PBEsol+D3 run on AlIn₂GaPAs₃ (Cm, #8) (remark: doubtful: it includes the strain energy of another functional's geometry) finished: enthalpy of mixing ΔH_mix from the P3m1 end members In₃GaPAs₃ and Al₃GaPAs₃ = 2.668 meV atom⁻¹